Calculated properties

| Compound | Space group | Functional | Result |
|---|---|---|---|
| Ti6PtTe2 | P-62m | r²SCAN | nearest neighbours (Ti–Pt) 2.54 Å; nearest neighbours (Ti–Te) 2.77 Å |
| CdCuF6K | Imma | r²SCAN | nearest neighbours (Cu–F) 1.87 Å; nearest neighbours (Cd–F) 2.15 Å; nearest neighbours (K–F) 2.83 Å |